{"formula": "4-atom Cu cluster on TiN(111), with a full layer of O in the places of the next N, and H on one O in three", "case": "unreacted with the surface", "xc": "GGA-PBEsol", "remark": "the same calculation in r2SCAN+rVV10 missed its lab check; an idealized termination; the flat form isn't level", "energy of the heaped or upright form less the flat-lying form [eV]": -1.35}
{"formula": "Ti_4 cluster on graphene", "case": "unreacted with the surface", "xc": "r2SCAN+rVV10", "remark": "this method missed its lab check", "energy of the heaped or upright form less the flat-lying form [eV]": -0.38}